Computed values

| compound | symmetry | case | functional | remark | result |
|---|---|---|---|---|---|
| fluorite CdF2 | Fm-3m | +1.6% biaxial strain in the (001) plane | DFT (LDA) | doubtful | hole mass (harmonic mean over directions) 2.664 m_e |
| cubic boron phosphide | - | (001)-plane biaxial strain: -2.4% | PBEsol+D3(BJ) | - | hole mass (harmonic mean over directions) 0.270 m_e; energy relative to the unstrained cell 17.20 meV/atom; mean in-plane stress, positive in tension -10.41 GPa |
| Al3NP2 | #44 | - | DFT (PBE) | - | hole mass (harmonic mean over directions) 0.508 m_e |
| CsO3Cl | #160 | - | WC | - | hole mass (harmonic mean over directions) 2.574 m_e |